DFT results

[r2SCAN+rVV10] Cs3ScTe3 (P-1): atomic volume = 47 Å^3/atom
[r²SCAN] N9Zr8 (P-3m1): atomic volume = 12 Å^3/atom